Computed values

| Formula | Space group | Case | Method | Remark | Result |
|---|---|---|---|---|---|
| gas-phase dissociation MnCp(CO)(PF3)⁻ → MnCp(CO)⁻ + PF3 | - | - | ωB97M-V//ωB97X-D3(BJ) | not checked against measurements; spin-contaminated | energy change on dissociation at 0 K 1.82 eV |
| near-interface V_Si in the Hf$_{0.5}$Zr$_{0.5}$O$_2$/SiO$_2$/Si(001) gate stack | - | in Si, 7.2 Å from interface 1 (upper Si(001) face in contact with SiO$_2$), site coordinated by 4 Si | TASK | one site in one model; shallow levels aren't counted; a nearby site is lower; a lower state of another sort isn't counted; the defect moves or rebonds away from this site | q(E$_F$ = E$_{VBM}$), Si 1 e; q(E$_F$ = E$_C$), Si -2 e |
| surface reaction Ir(CH$_2$CHCH$_2$)(CO)$_3$_ads → Ir(CH$_2$CCH$_2$)(CO)$_3$_ads + H_ads on Ir(211) with 7.7 × 10¹⁴ cm⁻² of preadsorbed NH | - | A = 1.82 nm² | RPBE//rev-vdW-DF2 | an adsorbed state may be short-lived; it may split as it lands; the barrier may be far too high, as the path may not begin at the reactant's lowest pose | E$_{TS}$ − E$_{IS}$, with the adsorbed reactant as initial state 0.42 eV |
| Si(100)-(2×1):Cl with Cl–Si–Si–Cl dimers | - | F atom (in F2S, which has no bond to the surface; bonded to S; one of 2 alike) of reacted SF4 (split into F2S (with no bond to the surface) and 2 × F (on Si)), coverage = 0.85/nm2 | HSE06 ΔSCF on r²SCAN+rVV10 geometries | its lab check passed, but had no case like this; other products may be lower; less sure, as electrons probably drifted into a level that the hole pulls down | F 1s binding energy (referenced to the vacuum level of the adsorbate-free surface, calibrated to one measured line) 691.97 eV |
| an O vacancy in amorphous In-Ga-Sn-Zn oxide (In:Ga:Sn:Zn = 2:1:1:2) | - | Fermi level at the conduction band minimum, against ½O2 | HSE06 (relaxed in HSE06) | a learned potential made the glass; not checked against measurements | standard deviation of the defect formation energy across sites (q = +2) 0.73 eV |
| gas-phase oxidative addition Rh(C$_2$H$_4$)$_2$(acac) + CH$_3$OH → RhH(C$_2$H$_4$)$_2$(CH$_3$O)(acac) | - | acac: acetylacetonate | PBE0-D3(BJ)//ωB97X-D3(BJ) | the same calculation in ωB97M-V missed its lab check on transition metals' reaction enthalpies | heat of reaction ΔH at 298 K 100.0 kJ/mol |
| aqueous oxidation of the Si-Si bond of Si(OH)3-SiH2PH2 (a cluster model of phosphorus-doped silicon) by HO2⁻ | - | extra explicit H2O: 3, etchant: 1 mol/L, reaction type: multistep oxidation | DLPNO-CCSD(T)/CBS//B3LYP-D4 plus ωB97M-V/SMD solvation | this method missed its lab check | ΔG‡(25 °C, largest rise from reactants or any earlier minimum) 41.0 kJ/mol; log10 of the Eyring rate constant per bond (s⁻¹) at 25 °C and 1 M etchant 5.6 |
| ZnO (zinc monoxide) | - | point defect As$_{\mathrm{O}}$, μ$_{tot}$(q = +3) = 0 μB, μ$_{tot}$(q = +2) = 1 μB | HISS | it has rearranged away from the named sites; the same atoms are lower as another defect; a lower electronic state was found; one charge is never the lowest (negative U); such values missed their lab check | reorganisation energy λ for q = +3, starting at the q = +2 equilibrium geometry 2.08 eV |
| 4H-carborundum | P6$_3$mc | (P$_{\mathrm{C}}$ + C$_{\mathrm{i}}$) complex, quasi-cubic (k) C site, total magnetic moment 1 μB for q = +2 and 0 μB for q = +1, metastable configuration for q = +1 | HISS | the pair isn't bound at some charges | ΔQ (+2/+1) 1.34 amu^½ Å; largest shift in atomic position between the relaxed +2 and +1 charge states 0.26 Å |
| TiC | Fm-3m | Rh migration by the vacancy mechanism, on Ti's site, paired with a vacancy of Ti | r2SCAN | not checked against measurements; an upper bound; a lower path may be missing; activation energies built on it missed their lab check | E$_m$ (3D) 5.32 eV; highest transition-state energy among the impurity hops, referenced to the ground-state impurity–vacancy complex 4.44 eV |
| MgZnSe2 | P-4m2 | interstitial Au, an ordered alloy | HSE06 | - | r$_{min}$(Au–Se), charge state q = +1 2.40 Å; r$_{min}$(Au–Mg), charge state q = -1 2.71 Å |
| amorphous SiO$_2$ with a monoclinic HfO$_2$(001) overlayer | - | Hf atom (bonded to 6 O at 1.92 to 2.35 Å; 3.4 Å from the defect's centre; 1.2 Å into the monoclinic HfO2 from the interface) at an O vacancy (charge 0; 3.4 Å into the monoclinic HfO2 from the interface) in a stack | HSE06 ΔSCF | atoms' shifts narrowly missed their lab check; one small model of the interface; the frozen core made Hf's shifts 21% too large in test molecules | Hf 4f core-electron binding energy (CEBE) minus its mean inside the monoclinic HfO$_2$ without the defect -0.25 eV |